{"formula": "a-Si0.7Mg0.3O1.7–4H-SiC interface", "xc": "r2SCAN meta-GGA", "remark": "a learned potential made the glass", "density of the insulating layer [g/cc]": 2.365, "high-frequency dielectric constant of the insulator": 2.247}
{"formula": "bilayer with Sb2Te3 on top of MgPSe3", "xc": "r2SCAN+rVV10 with HSE06 band edges", "conduction band offset E_c(Sb2Te3) − E_c(MgPSe3) [eV]": -0.886}
{"formula": "NiSb2(110) [Pnnm] on a KPrTe2(0001) [R-3m] substrate", "xc": "r2SCAN+rVV10 with HSE06 band edges", "remark": "this method failed a lab check: a barrier's change between two metals on one substrate; 4f levels left out", "φ_Bn [eV]": 1.62, "φ_Bp [eV]": -0.01}
{"formula": "Ga0.375In0.625As/Al0.4375In0.5625As interface on a (110) In0.5Ga0.5As substrate", "xc": "HSE06 + spin-orbit coupling", "conduction band offset E_c(Al0.4375In0.5625As) − E_c(Ga0.375In0.625As) [eV]": 0.483, "valence band offset E_v(Ga0.375In0.625As) − E_v(Al0.4375In0.5625As) [eV]": 0.265, "theoretical band gap E_g of Ga0.375In0.625As [eV]": 0.563, "theoretical band gap E_g of Al0.4375In0.5625As [eV]": 1.311}
{"formula": "Nb3Mo/a-Al2O3", "xc": "r2SCAN with HSE06 band edges", "remark": "a learned potential made the glass; doubtful", "φ_Bp [eV]": 4.535}
{"formula": "Pmmn Cu3Sn(100) on P-6m2 MoP(0001)", "xc": "r2SCAN+rVV10", "work of separation per unit area [J/m²]": 3.77, "shortest nearest-neighbor distance across the interface [Å]": 2.54, "ΔΦ (Cu3Sn relative to MoP) [eV]": 0.49}
{"formula": "B13C2(01-12) [R-3m] on top of Ge2ON2(110) [Cmc2_1]", "xc": "r2SCAN+rVV10", "shortest nearest-neighbor distance across the interface [Å]": 1.51, "interface dipole Δ [eV]": 0.78}
{"formula": "Pmmn Ag3Sn(001) on P42/mnm MoO2(100)", "xc": "r2SCAN+rVV10", "work of separation per unit area [J/m²]": 0.76, "shortest nearest-neighbor distance across the interface [Å]": 2.14, "ΔΦ (Ag3Sn relative to MoO2) [eV]": -1.78}
{"formula": "BAs(111)B [F-43m]/InN(10-10) [P6_3mc]", "xc": "r2SCAN+rVV10 with HSE06 band edges", "valence band offset E_v(BAs) − E_v(InN) [eV]": 1.33, "conduction band offset E_c(BAs) − E_c(InN) [eV]": 2.40}
{"formula": "In replacing Si at the interface between Si(111) and SiO2, abrupt interface structure", "case": "1.95 × 10¹⁴ atoms per square centimeter", "xc": "r2SCAN meta-GGA", "remark": "energies inside the insulator are largely the cost of charging the slab; an idealized interface; this method failed its lab check", "relative energy E_rel on an interior Si lattice site (main interface site taken as zero) [eV]": 0.43, "relative energy ΔE (Si site, Si atomic layer 6, main interface site = 0) [eV]": 0.34, "ΔE (substituting for Si in Si atomic layer 3, relative to the main interface site) [eV]": 0.00, "energy at the substitutional site in the second Si atomic layer relative to the main interface site [eV]": 0.21, "energy difference ΔE for Si-site substitution in the first Si atomic layer, measured from the main interface site [eV]": 0.65, "energy at the Si site in bulk SiO2 relative to the main interface site [eV]": 5.97}
{"formula": "interstitial chlorine segregated at the PtSi(110)/Si0.5Ge0.5(111) interface", "case": "1.25 × 10¹⁴ atoms per square centimeter", "xc": "HSE06 hybrid DFT", "remark": "a lone dopant may differ; an idealized interface; the same calculation in r2SCAN failed its lab check", "interfacial segregation energy relative to bulk Si0.5Ge0.5 [eV]": -2.61, "interfacial segregation energy relative to bulk PtSi [eV]": -5.19, "partitioning energy (bulk PtSi minus bulk Si0.5Ge0.5) [eV]": 2.58}
{"formula": "MoO2(010) [P2_1/c] on top of CaAg(010) [Cmcm]", "xc": "r2SCAN+rVV10", "work of separation per unit area [J/m²]": 1.96, "shortest nearest-neighbor distance across the interface [Å]": 2.15, "ΔΦ (MoO2 relative to CaAg) [eV]": 3.42}